Crystal & Case & Theory & Remark & Result \\
\hline
underdense amorphous InGaZnO4 of density 5.53 g/cm³ & O atom (neighbours Ga at 1.84 Å (which has 4 O), Ga at 1.88 Å (4 O), Zn at 1.99 Å (4 O); 2.56 Å from the defect) at an O vacancy holding one H (charge +1; as H on metal; the missing O was bonded to 1 In, 1 Ga and 1 Zn; nearest metals Zn at 1.9 Å, In at 2.1 Å, Ga at 2.7 Å, Zn at 3.4 Å and Zn at 3.4 Å) & HSE06 ΔSCF on r²SCAN geometries & not checked against measurements; a learned potential made the glass; includes a lasting rearrangement of the glass; without the cell's charged background, about 0.2 eV higher per unit of positive charge & E_B(O 1s) − ⟨E_B(O 1s, defect-free film)⟩ 1.15 eV \\
α-cristobalite SiO2(101) with 4.9 single silanols per nm² & O atom (in a molecule with no bond to the surface; bonded to C; accepting 2 H bonds from O) of intact adsorbed acetic acid, coverage 0.61 per nm² & r²SCAN ΔSCF on r²SCAN+rVV10 geometries & not checked against measurements & ΔBE(O 1s) vs. O bonded to C in AcOH(g) 0.11 eV; initial-state component of the O 1s binding energy shift with respect to O bound to C in gaseous AcOH 1.11 eV; final-state component ΔE_final of the O 1s shift from O bonded to C in AcOH gas -1.00 eV \\
HfO2/SiO2 on Si(110) & added O atom (bonded to 3 Hf at 2.02 to 2.24 Å; 0.8 Å into the amorphous HfO2 from the SiO2/HfO2 interface nearest the channel's lower face) at interstitial O (charge -2; 0.8 Å into the amorphous HfO2 from the SiO2/HfO2 interface nearest the channel's lower face) in a stack & PBEsol ΔSCF on HSE06 geometries & atoms' shifts narrowly missed their lab check; one small model of the interface; includes a wider rearrangement of the stack; includes this model's interface dipole & ΔE_B(O 1s) relative to the average inside the defect-free amorphous SiO2 on the upper channel surface -2.08 eV; initial-state part of the O 1s shift (relative to the mean line inside the amorphous SiO2 on the channel's upper face without the defect) -0.94 eV; final-state (screening) part of the O 1s shift (relative to the mean line inside the amorphous SiO2 on the channel's upper face without the defect) -1.14 eV \\
amorphous In-Ga-Zn-O (In:Ga:Zn = 4:1:1) & O atom (neighbours Ga at 1.88 Å (which has 4 O), Zn at 1.94 Å (4 O), In at 2.22 Å (5 O), In at 2.52 Å (6 O); 2.63 Å from the defect) at an O vacancy holding one H (charge +1; as H on metal; the missing O was bonded to 2 In, 1 Ga and 1 Zn; nearest metals Ga at 2.0 Å, Zn at 2.2 Å, In at 2.4 Å, In at 2.6 Å and In at 2.8 Å) & r²SCAN ΔSCF & not checked against measurements; a learned potential made the glass; without the cell's charged background, about 0.2 eV higher per unit of positive charge & E_B(O 1s) − ⟨E_B(O 1s, defect-free film)⟩ 0.89 eV \\
SiO2 on polar 4H-SiC surfaces & O atom (bonded to 2 Si at 1.63 to 1.64 Å with an angle of 148°; 5.5 Å into the amorphous SiO2 from the interface at the Si face (0001) of 4H-SiC) in a stack & PBEsol ΔSCF on HSE06 geometries & atoms' shifts narrowly missed their lab check; one small model of the interface & O 1s BE shift (reference: mean peak position inside the amorphous SiO2 film) 0.10 eV; initial-state O 1s core-level shift with respect to the average line position inside the a-SiO2 0.18 eV; final-state part of the O 1s CLS (vs. a-SiO2 interior mean) -0.08 eV \\
amorphous In-Ga-Zn-O (In:Ga:Zn = 4:2:3) & O atom (of a hydroxyl; neighbours Zn at 2.02 Å (which has 3 O), Zn at 2.06 Å (5 O), In at 2.29 Å (5 O); H at 0.978 Å; 0.98 Å from the defect) at interstitial H (charge -1; as a hydroxyl; nearest metals Zn at 2.3 Å, Zn at 2.3 Å, Zn at 2.5 Å, In at 2.7 Å and In at 3.1 Å) & r²SCAN ΔSCF & a learned potential made the glass; it may ionize in a larger cell; metals trap two of the electrons, and in HSE06 such forms are almost never as stable as charge +1; without the cell's charged background, about 0.2 eV higher per unit of positive charge & E_B(O 1s) − ⟨E_B(O 1s, defect-free film)⟩ 1.38 eV \\
clean (111) surface of rhodium & O atom (bonded to 3 Rh of the surface) of reacted O3 (split into O (on Rh) and O2 (on Rh)), coverage 1.01 per nm² & PBEsol ΔSCF on r²SCAN+rVV10 geometries & not checked against measurements; other products may be lower & O 1s core-level shift (CLS) in binding energy from O bonded to O in the free O3 molecule, after addition of the adsorbate-free work function -6.31 eV \\
fluorinated monoclinic HfO2(-111), with 18.3 F per nm² & O atom (bonded to H and C, and to Hf of the surface; donating an H bond to F) of intact adsorbed iPrOH, coverage 0.76 per nm² & r²SCAN ΔSCF on r²SCAN+rVV10 geometries & not checked against measurements; the surface is metastable, as it has a lower form; a bond of the surface opens & core-level O 1s binding-energy shift (relative to O bonded to H and C in gaseous iPrOH) 1.06 eV; initial-state part of the O 1s shift (relative to O bonded to H and C in gaseous iPrOH) 2.90 eV; final-state (screening) part of the O 1s shift (relative to O bonded to H and C in gaseous iPrOH) -1.84 eV \\
clean (111) surface of aluminum & O atom (bonded to 3 Al of the surface) of adsorbed atomic O, coverage 0.91 per nm² & RPBE ΔSCF on r²SCAN+rVV10 geometries & not checked against measurements & O 1s chemical shift from oxygen bonded to 2 H in the free H2O molecule, vacuum-referenced by adding the adsorbate-free surface's work function -5.10 eV \\
amorphous SiO2 on rutile SnO2(101) & O atom (bonded to 3 Sn at 2.04 to 2.11 Å; 5.7 Å into the rutile SnO2 from the interface) in a stack & HSE06 ΔSCF & atoms' shifts narrowly missed their lab check; one small model of the interface & core-level O 1s binding-energy shift (relative to the mean line inside the rutile SnO2) -0.20 eV \\